{"compound": "Na2LiNiSbO5", "space_group": "No. 2", "method": "r²SCAN+U", "remark": "the magnetic order is undecided", "net magnetic moment [μB/atom]": 0.20}
{"compound": "BaLa2MnTe5", "space_group": "No. 140", "method": "DFT-PBE", "net magnetic moment [μB/atom]": 0.00}